DFT results

LDA run on Pt₂Al₃ [No. 164] finished: atomic volume = 15.5 Å³/atom
r2SCAN run on NbS [P-6m2] finished: electronic DOS in a window of about ±0.2 eV centered on the Fermi energy = 0.606 states/eV per atom, ⟨vF⟩ = 5.712 10⁵ m/s, free-carrier plasma energy averaged over all directions = 6.125 eV, ab-plane unscreened plasma frequency = 5.525 eV, intraband plasma energy for polarisation parallel to the c axis = 7.177 eV, mean ρ0 × λ over crystal directions = 8.089 10⁻¹⁶ Ω m²